Calculated properties

WTaS₂Se₂, two-dimensional structure, +1.6% uniaxial strain in its plane, at right angles to a shortest lattice vector by PBEsol (remark: doubtful) => WF 5.62 eV
Re2Se3Te, sheet by PBE (remark: doubtful) => WF 3.96 eV
C, sheet, +1.5% biaxial strain in its plane by PBE (remark: doubtful) => WF 4.45 eV
MoS₂ (moly disulfide), two-dimensional structure, +2% biaxial strain in its plane by r2SCAN => WF 6.05 eV
Mo₂ZrS₆, two-dimensional structure, on the lattice of ZrSn2S6 by optB86b-vdW => WF 6.11 eV
SnZrSe₃Te, two-dimensional structure by PBE+SOC (remark: doubtful) => WF 5.35 eV
VSSe, two-dimensional structure by PBEsol (remark: doubtful) => WF 4.95 eV
MoTaTe₄, two-dimensional structure by PBE => WF 4.97 eV
SnZrS₂Se₂, two-dimensional structure, -2% uniaxial strain along a shortest lattice vector by PBE (remark: doubtful) => WF 5.89 eV
AuInSe2, sheet by PW91 => WF 4.60 eV
GeSSe, two-dimensional structure, -2.4% uniaxial strain in its plane, at right angles to a shortest lattice vector by PW91 (remark: doubtful) => WF 5.53 eV
MoReO₆, two-dimensional structure by PBEsol (remark: doubtful) => WF 5.95 eV
InSbSe2Te, sheet by HSE06 => WF 5.64 eV
ZrSnTe4, sheet, +2% biaxial strain in its plane by revPBE => WF 5.33 eV
SnVS₄, two-dimensional structure by PBE => WF 6.01 eV
PbZrPBr, two-dimensional structure, +0.8% biaxial strain in its plane by PBEsol => WF 4.25 eV